First-principles data

According to r2SCAN, V_Br^{0} (site 2 of 2) in Br6K2ScTl in #146 (30-atom simulation cell) has an average outward displacement of the defect's nearest neighbors of -0.132 Å and a maximum atomic displacement in the host lattice of 1.826 Å.
According to LDA, the HfSr2Te4 (100) surface in #55 (8.2 Å thick film) (remark: doubtful: it includes the strain energy of another functional's geometry) has an E_surf of 0.59 J m⁻².
According to HSE06, As_P (5-fold site) in molybdenum diphosphide (MoP2) in #36 (4.17% As substitution) has a near-Fermi-level density of states (DOS, window half-width ≈ 0.4 eV) of 0.113 states/eV per atom.
At the r²SCAN+D3(BJ) level, N_C in CSY2 in #166 (1 out of 7) shows a substitution energy E_sub of -2.78 eV.
According to r²SCAN+D3(BJ), Ba_Sr (5-fold site) in O4Sr5 in #87 (1 out of 20) has a substitution energy E_sub of 0.57 eV.
At the PET-OMat-S (machine-learned potential) level, CoIr3Ru3 in #160 (remark: without LO-TO splitting) shows a top zone-centre optical mode of 250 1/cm.
At the r²SCAN+D3(BJ) level, Se6VZr2 in #148 shows an E_f of -1.27 eV per atom.
At the r2SCAN level, AlBaGeZn2 in #5 shows a cell volume per atom of 21.8 Å3/atom.
According to PBEsol, the (10-10) surface of Sc6MoAs2 in P-62m (6.3 Å film) has a near-Fermi-level density of states (DOS, window half-width ≈ 0.2 eV) of 0.931 states/eV per atom.
According to SCAN+rVV10, Zr6AgIn in Pm-3 has a near-Fermi-level density of states (DOS, window half-width ≈ 0.4 eV) of 0.911 states/eV per atom.
According to BEEF-vdW, a neutral Cu interstitial in SrCu3O4 in Cmmm (32-atom cell, from the pure elements) (remark: doubtful: it includes the strain energy of another functional's geometry) has a formation enthalpy of 1.42 eV.
At the PET-MAD-S 1.6 (machine-learned potential) level, AgAuCu4Y6 in #139 shows a cell volume per atom of 21.7 Å3/atom.
At the HSE06 level, V_Sb^{0} (7-fold site) in Ba7OSb4 in #12 (36-atom supercell, referenced to the pure elements) (remark: doubtful: it includes the strain energy of another functional's geometry) shows a formation enthalpy of 3.36 eV.
According to HSE06, CsLi2Sb in #59 has an electron band mass of 0.26 m0.
According to r2SCAN, In substituting for Sn (site 1 of 3) in AuSn4Sb3 in Pmn21 (1 in 16) has a lattice parameter a of 9.118 Å, a lattice constant b of 8.011 Å, a length of lattice vector c of 7.650 Å, a mean dopant-site bond length (CN = 4) of 2.844 Å and an atomic volume change ΔΩ/Ω_0 of -0.228 %.
At the HSE06 level, the C3HfTaV (110) surface in #107 (6.6 Å thick film) (remark: doubtful: it includes the strain energy of another functional's geometry) shows an E_surf of 1.33 J m⁻².